orthorhombic LiMgAsO₄(1 0 0) slab (Pnma), top layer Mg, then 2 O / DFT (r2SCAN) / occupied surface-state level above the bulk VBM: 0.43 eV / tensile surface stress τ averaged over in-plane directions: -1.4 N/m
monoclinic Ba₇B₄S₁₃(0 1 0) slab (C2/c), top layer S, then 2 S / r²SCAN+rVV10 / occupied surface-state level above the bulk VBM: 0.37 eV / tensile surface stress τ averaged over in-plane directions: 0.5 N/m
rhombohedral KBiSe₂(101̄1) slab (R3̄m), top layer a half-occupied layer of K, then Se / r²SCAN+rVV10 / occupied surface-state level above the bulk VBM: 0.18 eV / tensile surface stress τ averaged over in-plane directions: 0.1 N/m
monoclinic HfTiO₄(0 1 0) slab (P2/c), top layer 2 O, then Ti / DFT (r2SCAN) / occupied surface-state level above the bulk VBM: 0.75 eV / tensile surface stress τ averaged over in-plane directions: 4.6 N/m